Calculated properties

With DFT (PBEsol), we obtain for LaAuGe(11-20) (space group P63mc, No. 186) (4.5 Å thick film) a mean distance to the nearest neighbour of 2.754 Å, a distance between the film's outermost nuclei of 2.489 Å and a shortest distance between two atoms of 2.629 Å.
Calculations on Ru(0001) (12.7 Å thick film) with r²SCAN+SOC yield a density of states within about 0.2 eV of the Fermi level of 0.945 states/eV per atom.
With DFT (PBE), we obtain for the (110) surface of Pt2Mo-type VNi2 (space group Immm) (10.2 Å film) a work function of 4.9 eV.
Calculations on a Ge-on-Al substitution in B2 RuAl (space group Pm-3m, No. 221) (1 of 16 replaced) with DFT (r2SCAN) yield a lattice constant a of 2.982 Å, a mean distance from the doped site to its 8 nearest neighbours of 2.554 Å and a change in volume per atom of 0.005 %.
With DFT (PBE), we obtain for Al2CS(11-20) (space group R3m, No. 160) (10.4 Å thick film) a surface energy of 1.1 J/m2.
Calculations on a Sn-on-Sc substitution (site 3 of 4) in YSc4InN6 (space group Cm, No. 8) (1 of 8 replaced) with DFT (r2SCAN) yield a lattice constant a of 16.86 Å, a lattice constant b of 3.256 Å, a lattice constant c of 5.652 Å, a mean distance from the doped site to its 6 nearest neighbours of 2.270 Å and a change in volume per atom of 0.434 %.
Calculations on Mg2Cd4SSe5 (space group P3m1) with DFT (PBEsol) (remark: doubtful: it includes the strain energy of another functional's geometry) yield a formation energy of -0.8 eV/atom.
Calculations on cubic PtBi2(001) (13.4 Å thick film) with SevenNet-0 (machine-learned potential) yield a surface energy of 0.3 J/m2.
Calculations on the (100) surface of Sr2Pt2Cd (space group Immm) (9.1 Å film) with DFT (PBEsol) yield a surface energy of 0.9 J/m2.
Calculations on an Al-on-Ni substitution in NiCu2 (space group Fm-3m, No. 225) (1 of 8 replaced) with DFT (PBEsol) yield a net spin moment of the cell of 0.947 μB and a largest spin moment on one atom of 0.094 μB.
Calculations on an In-on-Si substitution (site 3 of 5) in 15R-SiC (1 of 20 replaced) with DFT (PBE) yield a lattice constant a of 3.115 Å, a lattice constant c of 38.41 Å, a mean distance from the doped site to its 4 nearest neighbours of 2.137 Å and a change in volume per atom of 2.483 %.
With PET-OMat-S (machine-learned potential), we obtain for a Ga-on-Pb substitution (site 2 of 2) in Pb3Se2Te (space group C2/m, No. 12) (1 of 15 replaced) a substitution energy of 0.6 eV.